{"compound": "Al1 As2 Ga2 P1", "space_group": "I-4m2", "system": "+0.75% [100] uniaxial strain", "method": "PET-OMAD-S+D3(BJ) (machine-learned potential)", "E(ε) − E(0) [meV atom⁻¹]": 0.396, "σ (uniaxial, tension positive) [GPa]": 0.791}